Simulation summary

r²SCAN ΔSCF on r²SCAN+rVV10 geometries predicts that a surface Zr atom (bonded to 6 O, and to F of the adsorbate; 0.9 Å below the adsorbate-free surface's top heavy atom; one of 3 alike) beside reacted SF4 (split into F3S (on O and Zr) and F (on Zr)) on clean m-ZrO2(-111) (adsorbed at a surface density of 0.75 × 10¹⁴ per cm²) (remark: its lab check passed, but had no case like this; its calibration, in a metal, may not carry over; other products may be lower; less sure for a transition metal in a compound) has a core-level Zr 3d5/2 binding energy (from the vacuum level of the adsorbate-free surface, calibrated to one measured line) of 186.81 eV.